Calculations on Cu8Ge (space group I4/mmm) with r2SCAN-L yield a density of states within about 0.4 eV of the Fermi level of 0.295 states/eV per atom.
Calculations on GeSi₅C₂ (space group Amm2) with GFN1-xTB (tight binding) (remark: without LO-TO splitting) yield a top optical phonon of 524 cm⁻¹.
Calculations on CsBr3 (space group P-1) with r2SCAN (remark: without LO-TO splitting) yield a top optical phonon of 166 cm⁻¹.
In experiments on NiPt (disordered, Fm-3m), the saturation moment per atom is 0.25 μB (disordered, vibrating sample magnetometer). With HSE06, we obtain for NiPt (space group R-3m) a net moment of 0.6 μB per atom.
With PET-OMAD-S (machine-learned potential), we obtain for Ga₂In₃P₄Sb (space group Cm) an energy of formation of -0.2 eV per atom.
With MACE-MPA-0 (machine-learned potential), we obtain for In₃AlSc₂Se₆ (space group Cm) an energy of formation of -1.0 eV per atom.
When CaO2 (I4/mmm) is measured, the formation enthalpy is -157.5 kcal/mol. With RPA@r2SCAN, we obtain for CaO2 (space group C2/c) an energy of formation of -2.2 eV per atom.
With r2SCAN, we obtain for Zn₅SeS₃Te (space group Cm) a hole mass (harmonic mean over directions) of 0.446 m_e, a shear modulus (Hill average) of 32.06 GPa, a Young's modulus (Hill average) of 83.15 GPa, a highest zone-centre vibration of the computed cell of 324.5 cm⁻¹, an energy of mixing from Zn5Se4Te and Zn5S4Te in the Imm2 structure of 3.513 meV/atom and a Poisson's ratio (Hill average) of 0.297.
With PBEsol+D3, we obtain for Ga₄PAs₃ (space group Pm) an energy of formation of -0.3 eV per atom.
With MS1, we obtain for Ca2SnGeTe4 (space group P2/m) an energy of formation of -0.9 eV per atom.
Calculations on Hf2PtPd (space group Cmmm) with TM yield a volume of 18 Å³ per atom.
With SevenNet-0 (machine-learned potential), we obtain for GaBa₂O₄ (space group I4/mmm) an elastic constant C44 of 30.47 GPa, a Poisson's ratio (Hill average) of 0.325, a longitudinal speed of sound in a polycrystal of 4.785 km/s, a transverse speed of sound in a polycrystal of 2.439 km/s and an elastic Debye temperature of 323.5 K.
Calculations on K₄FrBr₅ (space group Immm) with PBEsol yield a mean electron mass of 0.36 electron masses.
With LDA, we obtain for Rh3Pt (space group I4/mmm) an energy of formation of 0.0 eV per atom.
With PBEsol, we obtain for Pt₄RuTa (space group F-43m) a volume of 16 Å³ per atom.
With HSE06, we obtain for HInSe₂ (space group R3m) a calculated band gap of 2.0 eV.
Calculations on Cu₂AgMg (space group P4/mmm) with PET-OMat-S (machine-learned potential) yield a lowest optical phonon at the zone centre (negative if imaginary) of 109.3 cm⁻¹.
With PBEsol, we obtain for AlTe (space group Fm-3m) (uniaxially strained by -1.5% along [001]) a volume of 24 Å³ per atom.
With OFR2, we obtain for BiNa₂Cs (space group Pmmn) (pressure: 1.5 GPa) a volume of 31 Å³ per atom.
In the lab, unstrained PtTa (phase not stated) shows a band gap of 0 eV (a metal, no gap). Calculations on PtTa (space group Cmcm) (-3% equibiaxial strain in (010)) with HSE06 yield a calculated band gap of 0.0 eV.
With HSE06, we obtain for RhHf₂ (space group I4/mcm) a density of states within about 0.2 eV of the Fermi level of 0.883 states/eV per atom.
With r2SCAN, we obtain for MgRbN₃O₆ (space group R3) (using the CsMgN₃O₆ cell parameters) a lowest optical phonon at the zone centre (negative if imaginary) of 66.15 cm⁻¹, a mean electronic relative permittivity of 2.534, a long-wavelength refractive index (mean over directions) of 1.592 and a birefringence (extraordinary less ordinary index) of -0.033.
Calculations on BaIn2Ga2 (space group I4/mmm) with PET-OMat-S (machine-learned potential) yield an energy of formation of -0.4 eV per atom.
With N12, we obtain for Rb2LiYI6 (space group Fm-3m) a volume of 42 Å³ per atom.